DFT results

## clean Si(001)-(2×1) with a top layer of P, neutral S atom on Si's site, cell cross-section 2.36 nm² parallel to the surface
RPBE//r2SCAN+rVV10 results
remark: r2SCAN+rVV10 missed its lab check; may include the trapping of the dopant's carrier; the dopant has lost some of that site's bonds
segregation energy from the ninth to the fourth atomic layer (between the dimer rows), negative if favourable: -0.05 eV